Compound	Space group	Method	Result
La5IrGe2	Pbam	DFT (r2SCAN)	La–Ir nearest-neighbor distance 2.86 angstrom; La–Ge nearest-neighbor distance 3.18 angstrom
Pd2Bi3	R-3c	r2SCAN+rVV10	Pd–Bi nearest-neighbor distance 2.74 angstrom
Ru2TiGa	P4/mmm	DFT (r2SCAN)	Ru–Ga nearest-neighbor distance 2.61 angstrom; Ru–Ti nearest-neighbor distance 2.64 angstrom
Be4H7F	Pmn2_1	DFT (r2SCAN)	Be–H nearest-neighbor distance 1.41 angstrom; Be–F nearest-neighbor distance 1.57 angstrom